YNi2Ga [R-3m] / BLYP / density of electronic states g(E) within roughly 0.2 eV on either side of the Fermi level: 0.615 states/eV per atom / mean Fermi speed: 4.908 10⁵ m/s
hcp Cd [P63/mmc], -1.5% uniaxial strain along [11-20] / optPBE-vdW (remark: doubtful) / mean Fermi speed: 12.20 10⁵ m/s
Y3N2 [R-3m] / r²SCAN+D3(BJ) / frequency of the lowest Γ-point optical mode (negative values denote imaginary frequencies): 91.43 cm⁻¹
SrSn₃Se₄ [Pm3̄m, #221] / LDA / modulus of rigidity (Hill average): 28.49 GPa / isotropic Young's modulus in the Voigt–Reuss–Hill (VRH) scheme: 73.54 GPa / maximum zone-centre vibrational frequency of the computational cell: 187.9 cm⁻¹ / VRH Poisson's ratio: 0.291 / longitudinal sound velocity v_l (polycrystalline): 4.034 km s⁻¹ / polycrystalline transverse sound velocity: 2.191 km s⁻¹
rubidium dibromoiodate [R3̄m, #166] / r²SCAN+D3(BJ)-ATM / static ε_r: 9.8
V₁₀CuAg [C2/m, #12] / PET-MAD-S 1.6 (machine-learned potential) / Θ_D (elastic): 378.9 K
MgAg2Te2 [P-3m1] / vdW-DF3-opt2 (remark: without LO-TO splitting) / maximum zone-center phonon frequency (no LO-TO splitting): 194 cm⁻¹
Sc₂RuIn [P4/mmm, #123] / BLYP / formation energy: -0.62 eV atom⁻¹